Calculated properties

SCAN+rVV10 gives V_{H}^{×} (6-fold site) in Rb5H3Cl2 (space group C2/m) (30-atom cell, chemical potentials of the pure elements) (remark: doubtful: it includes the strain energy of another functional's geometry) a defect formation energy of 1.0 eV. DFT (LDA) gives platinum ditelluride (PtTe2) (space group P63mc) a density of states within about 0.2 eV of the Fermi level of 0.352 states/eV per atom. HSE06@PBE gives a (010)-oriented surface of orthorhombic KCNS (13.1 Å thick film) an electron affinity of 1.3 eV. r²SCAN+D4+SOC predicts that the (100) surface of Ga5Al7 (space group C2/m) (19.7 Å film) (remark: doubtful) has a density of states within about 0.2 eV of the Fermi level of 0.368 states/eV per atom. BEEF-vdW gives a neutral Ga vacancy (next to 3 Pd, 2 Rh and 6 Ti) in Ti2RhPdGa2 (space group P-6m2) (36-atom cell, from the pure elements) (remark: doubtful: it includes the strain energy of another functional's geometry) a defect formation energy of 1.7 eV. DFT-PBEsol gives a (100)-oriented surface of ZrSnO4 (space group I-4m2) (7.9 Å thick film) an ionization energy of 7.0 eV. DFT (r2SCAN) gives a (001)-oriented surface of UPb2TeO8 (space group P21/c) (11.9 Å thick film) an ionization energy of 6.1 eV. hybrid DFT (HSE06) gives a neutral Ga vacancy in MgGa2 (space group Fd-3m) (48-atom cell, Ga-rich) (remark: doubtful: it includes the strain energy of another functional's geometry) a defect formation energy of -0.4 eV. r²SCAN+SOC predicts that the (11-20) surface of Hf2ZrSiC4 (space group P3m1) (8.7 Å film) (remark: doubtful: it includes the strain energy of another functional's geometry) has a surface energy of 1.8 J/m2. hybrid DFT (HSE06) predicts that MgCdGa7 (space group Imm2) has a volume of 19 Å³/atom. DFT (LDA) gives a (11-20)-oriented surface of BaBi2O6 (space group P-31m) (5.6 Å thick film) an ionization energy of 7.3 eV. r²SCAN+SOC gives Au2Cu (space group I4/mmm) a density of states within about 0.2 eV of the Fermi level of 0.260 states/eV per atom and a mean Fermi velocity of 10.75 10⁵ m/s. SCAN+rVV10 gives O_{i}^{×} in Fe2Co2PtNi3 (space group Pmm2) (32-atom cell, chemical potentials of the pure elements) (remark: doubtful: it includes the strain energy of another functional's geometry) a defect formation energy of -0.6 eV. r²SCAN+rVV10 gives V_{H}^{×} (4-fold site) in BaCa2Ti2H14 (space group I4/mmm) (38-atom cell, chemical potentials of the pure elements) a defect formation energy of 0.7 eV. DFT-PBEsol gives Ni substituting for Co in ScCo2ZnGe2 (space group P-3m1) (1 in 12) a density of states within about 0.4 eV of the Fermi level of 0.650 states/eV per atom. hybrid DFT (HSE06) gives V_{Zn}^{×} in Ca3Pt7Zn2 (space group C2/m) (simulation box of 36 atoms) a density of states within about 0.4 eV of the Fermi level of 0.394 states/eV per atom.